Calculated properties

When wurtzite cadmium(II) telluride (relaxed from Cmc2_1) is calculated with LDA, the elastic stiffness constant C33 is 78.54 GPa, the elastic stiffness constant C44 is 12.25 GPa, the energy relative to wurtzite is 0.00 meV per atom, the Voigt-Reuss-Hill Poisson ratio ν_VRH is 0.355, the longitudinal wave speed c_L in a polycrystal is 3.308 km/s and the v_t (polycrystal) is 1.568 km/s. When CdTe (zincblende, F-43m) is measured, the Poisson's ratio is 0.41, the longitudinal speed of sound is 3.4 km/s (300 K) and the transverse speed of sound is 1.7 km/s (300 K). When GeSi7 (space group P-4m2) is calculated with GFN1-xTB (tight binding), the elastic stiffness constant C33 is 124.8 GPa, the elastic stiffness constant C44 is 54.94 GPa, the Voigt-Reuss-Hill Poisson ratio ν_VRH is 0.272, the hardness (Vickers, empirical estimate) is 6.755 GPa, the longitudinal wave speed c_L in a polycrystal is 7.540 km/s and the v_t (polycrystal) is 4.221 km/s. We ran GGA-PBEsol on MgKP (space group P4/nmm) and found that its elastic stiffness constant C33 is 47.70 GPa, its elastic stiffness constant C44 is 15.49 GPa, its Voigt-Reuss-Hill Poisson ratio ν_VRH is 0.228, its longitudinal wave speed c_L in a polycrystal is 5.369 km/s, its v_t (polycrystal) is 3.186 km/s and its Debye temperature from elastic wave velocities is 362.0 K. We ran LDA on ordered In0.5Ga0.5P (space group P-4m2) (cell parameters taken from InGaAs2) and found that its elastic stiffness constant C33 is 84.55 GPa, its elastic stiffness constant C44 is 46.61 GPa, its Voigt-Reuss-Hill Poisson ratio ν_VRH is 0.168, its longitudinal wave speed c_L in a polycrystal is 4.830 km/s, its v_t (polycrystal) is 3.052 km/s and its Debye temperature from elastic wave velocities is 342.6 K. When WSe3 (tungsten triselenide) (space group P6/mmm) is calculated with GGA-PBE, the elastic stiffness constant C33 is 151.0 GPa and the elastic stiffness constant C44 is 13.80 GPa. When Hf2LaNaO6 (space group P4/mmm) is calculated with GGA-PBEsol, the elastic stiffness constant C33 is 362.2 GPa, the elastic stiffness constant C44 is 61.41 GPa, the Voigt-Reuss-Hill Poisson ratio ν_VRH is 0.290, the longitudinal wave speed c_L in a polycrystal is 6.186 km/s, the v_t (polycrystal) is 3.361 km/s and the Debye temperature from elastic wave velocities is 468.6 K. When PbGe3 (space group R3m) is calculated with LDA, the elastic stiffness constant C33 is 116.4 GPa, the elastic stiffness constant C44 is 32.45 GPa, the Voigt-Reuss-Hill Poisson ratio ν_VRH is 0.241, the longitudinal wave speed c_L in a polycrystal is 3.865 km/s, the v_t (polycrystal) is 2.257 km/s and the Debye temperature from elastic wave velocities is 253.2 K. When AlIn2P2As (space group P3m1) (cell parameters taken from In2GaP2As) is calculated with r²SCAN, the elastic stiffness constant C33 is 140.4 GPa, the elastic stiffness constant C44 is 31.35 GPa, the Voigt-Reuss-Hill Poisson ratio ν_VRH is 0.280, the longitudinal wave speed c_L in a polycrystal is 5.204 km/s, the v_t (polycrystal) is 2.878 km/s and the Debye temperature from elastic wave velocities is 327.5 K.